Simulation summary

crystal	space group	case	method	result
RhMoO5	Pmma	-	PBEsol+DMFT	largest lasting moment of a d shell in the paramagnet 0.170 μB; largest instantaneous moment of a d shell 1.535 μB; mass enhancement of the quasiparticles 1.138
B2 VRu	Pm-3m	Mn substituting for V, 25% Mn	PBEsol+DMFT	largest lasting moment of a d shell in the paramagnet 3.432 μB; largest instantaneous moment of a d shell 3.636 μB
LiNbO3-type lithium tantalate	-	Ni on the Li site, 1 in 8	PBEsol+DMFT	largest lasting moment of a d shell in the paramagnet 1.912 μB; largest instantaneous moment of a d shell 1.952 μB
Zr8Cu2GaPd	P422	-	PBEsol+DMFT	largest lasting moment of a d shell in the paramagnet 0.009 μB; largest instantaneous moment of a d shell 0.800 μB; mass enhancement of the quasiparticles 1.001
scandium iron germanide ScFeGe	P4/nmm	neutral missing Sc atom, 24-atom cell	PBEsol+DMFT	largest lasting moment of a d shell in the paramagnet 1.923 μB; largest instantaneous moment of a d shell 2.395 μB
cubic Laves phase TaCo2	-	Ti on the Co site, 1 in 16	PBEsol+DMFT	largest lasting moment of a d shell in the paramagnet 0.285 μB; largest instantaneous moment of a d shell 1.607 μB
Co-Ni-Ga compound CoNi2Ga	P4/mmm	-	PBEsol+DMFT	largest lasting moment of a d shell in the paramagnet 0.868 μB; largest instantaneous moment of a d shell 1.569 μB; mass enhancement of the quasiparticles 2.211
Ti6V2CN3	Cm	P on the N site (site 2 of 3), 16.7% P	PBEsol+DMFT	largest lasting moment of a d shell in the paramagnet 0.463 μB; largest instantaneous moment of a d shell 1.952 μB